Task: estimate the LDA on r2SCAN+rVV10 geometries result for a freestanding (001)-oriented Hf0.5Zr0.5O2 thin film 6 cation layers thick, cut from the ferroelectric orthorhombic Pca2_1 phase (polar along c, alternating Hf/Zr cation planes, 26 Å² surface cell with 1 O per face exchanged for 2 Cl each, faces named after the polarization direction as cut) (remark: not checked against measurements; the film left that phase as it relaxed, and what it became depends on the search).
Answer: excess energy per surface area (mean of both faces, relative to the crystal and free HCl and H2O at 0 K) 0.958 J/m², energy relative to the bulk monoclinic (P21/c) phase and free HCl and H2O at 0 K 307.3 meV per cation and vacuum level at the polarization's positive face minus that at its negative face -0.06 eV

Q: What does r2SCAN+rVV10 give for a free-standing (101) film of 8 cation layers cut from polar orthorhombic (Pca21) ZrO2 (polar axis c, with 3 H2O taken up on each face per 37 Å² cell) (remark: not checked against measurements; includes the effect of the field from its faces' net charge; it may have no barrier to the lower form; only metastable)?
A: The excess energy per surface area (mean of both faces, relative to the crystal and free H2O at 0 K) is 0.099 J/m², the energy relative to the bulk monoclinic (P21/c) phase and free H2O at 0 K is 63.5 meV per cation and the energy above the lowest structure found for this film is 101 meV per cation.

Q: What does LDA on r2SCAN+rVV10 geometries give for a free-standing (101) film of 3 cation layers cut from tetragonal (P42/nmc) HfO2 (indexed on a 3.6 × 3.6 × 5.2 Å cell, in-plane lattice relaxed, with areas as cut, bare) (remark: not checked against measurements; the film left that phase as it relaxed, and what it became depends on the search)?
A: The excess energy per surface area (mean of both faces, relative to the crystal) is 1.097 J/m², the energy relative to the bulk monoclinic (P21/c) phase is 624.7 meV per cation and the magnitude of the difference between its faces' vacuum levels is 0.00 eV.